Simulation summary

transition-state theory on RPBE//r2SCAN+rVV10 run on a-SiO2 surface at a coverage of 4.1 F nm⁻², etch step (*O)2SiF2 + CF3(g) → (*O)SiF2(CF3) + *O• (CF3• breaking the Si-O back bond, from the Si side), at a site with one Si that starts bonded to F at 1.56, F at 1.58, O at 1.60 and O at 1.61 Å, whose 1.61 Å bond breaks, 1.45 nm² cell (remark: r2SCAN+rVV10 missed its lab check on barriers; a lower path may exist; one patch of a glass that a learned potential made; one site of one small amorphous model; semilocal DFT tends to lower or remove radicals' barriers; the surface is metastable, as it has a lower form) finished: log10(r/s⁻¹) for barrier crossing per vacant site from the gas at 1 Torr and 25 °C = -47.2, log10(r/s⁻¹) for barrier crossing per vacant site from the gas at 1 Torr and 250 °C = -26.2, log10(r/s⁻¹) for barrier crossing per vacant site from the gas at 1 Torr and 600 °C = -14.9
transition-state theory on HSE06-D3(BJ)//r2SCAN+rVV10 with a CCSD(T) cluster correction run on F/Si(100)-(2×1) with F-Si-Si-F dimers, etch step (*O)(*Si)(*SiF)SiF + HF(g) → (*O)(*Si)SiF2 + *SiHF (HF breaking the Si-Si dimer bond; O inserted in one of its back bonds), 1.18 nm² cell (remark: r2SCAN+rVV10 missed its lab check on barriers) finished: log10(r/s⁻¹) for barrier crossing per vacant site from the gas at 1 Torr and 25 °C = -21.9, log10(r/s⁻¹) for barrier crossing per vacant site from the gas at 1 Torr and 250 °C = -11.1, log10(r/s⁻¹) for barrier crossing per vacant site from the gas at 1 Torr and 600 °C = -5.3, log10 k (k in s⁻¹, reaction from the adsorbed state, 25 °C) = -17.2, log10 k (k in s⁻¹, reaction from the adsorbed state, 250 °C) = -4.7, log10 k (k in s⁻¹, reaction from the adsorbed state, 600 °C) = 1.9
transition-state theory on RPBE//r2SCAN+rVV10 run on 2×1-reconstructed Ge(001), otherwise Cl-terminated, reaction PH3(g) → PH2* + H* (dissociative adsorption) at the two atoms of one dimer (bare Ge and bare Ge), 2.56 nm² cell (remark: r2SCAN+rVV10 missed its lab check on barriers) finished: log10(rate/s⁻¹) per free site from the gas at 1 Torr, 400 °C = -0.8, log10(rate/s⁻¹) per free site from the gas at 1 Torr, 500 °C = -0.4, log10 of the surface reaction rate constant in s⁻¹, starting from the adsorbed state, at 300 °C = 3.1, log10 of the surface reaction rate constant in s⁻¹, starting from the adsorbed state, at 400 °C = 4.5, log10 of the surface reaction rate constant in s⁻¹, starting from the adsorbed state, at 500 °C = 5.5
transition-state theory on HSE06-D3(BJ)//r2SCAN+rVV10 with a CCSD(T) cluster correction run on otherwise H-saturated Si(110), reaction AsH3(g) → AsH2* + H* (dissociative adsorption) at two bonded surface atoms (bare Ge and bare Ge), 1.25 nm² cell (remark: r2SCAN+rVV10 missed its lab check on barriers) finished: log10(rate/s⁻¹) per free site from the gas at 1 Torr, 400 °C = 1.7, log10(rate/s⁻¹) per free site from the gas at 1 Torr, 600 °C = 1.9, log10(rate/s⁻¹) per free site from the gas at 1 Torr, 800 °C = 2.1, log10(rate/s⁻¹) per free site from the gas at 1 Torr, 1000 °C = 2.3, log10 of the surface reaction rate constant in s⁻¹, starting from the adsorbed state, at 400 °C = 7.3, log10 of the surface reaction rate constant in s⁻¹, starting from the adsorbed state, at 600 °C = 8.5